DFT results

## ordered Mg2Si0.75Ge0.25 [Pm-3m, No. 221]
r²SCAN results
V/N: 21 A^3/atom